## V_O near the SiO2/4H-SiC interface, polar (0001) and (000-1) faces, 0.4 Å into the amorphous SiO2 from interface 2, the C face, (000-1), of 4H-SiC against SiO2, total charge 0, reaction: Si-C + H2O → Si-OH + H-C
r2SCAN+rVV10 results
remark: one path at one site in one model; the top is that of the reactants' approach, before the bond breaks; not checked against measurements
activation barrier in the forward direction: 0.21 eV
barrier height for the reverse reaction: 3.10 eV

## reaction Si3H8* + Cl* → SiH3SiH2SiH2* + HCl* on Ni-terminated δ-Ni2Si(100) (axes b < a < c) precovered with 5.7 Cl per nm², lateral cell area: 1.05 nm²
RPBE//rev-vdW-DF2 results
remark: an adsorbed state may be short-lived; it may split as it lands; the barrier may be too high, as the path starts above the reactants' lowest state; the layer rearranges into a higher form than its reference, and a lower one may exist; close to its periodic image, so may depend on the cell's size
transition-state energy relative to the separately adsorbed reactants: 2.37 eV

## HZO (HfZrO4) (space group No. 7), complex formed by lanthanum replacing hafnium and tantalum replacing hafnium, polar orthorhombic phase, Hf and Zr in alternate (001) planes, charge +1, spin 1/2, about C1 symmetry, nucleus: Ta with 7 O at 1.87 to 2.27 Å, part of the defect, 3.75 Å from the atom with the most spin
DFT-HSE06 results
remark: a lower, rearranged state exists
site spin magnetisation (Voronoi-cell integration): 0.000 electrons

## single Pd_Si defect 1.5 Å beneath the Si-terminated CoSi2(111) surface, off-site relaxation of Pd
r2SCAN+rVV10 on rescaled rev-vdW-DF2 geometries results
remark: the same calculation in rev-vdW-DF2 missed its lab check on pure metals; the thin clean slab is slightly more stable with its upper planes slid
Pd_Si defect formation energy with chemical potentials from solid Pd and solid Si: 0.67 eV
seg. energy (ref. like site at depth 6.1 Å, negative favors this site): -0.36 eV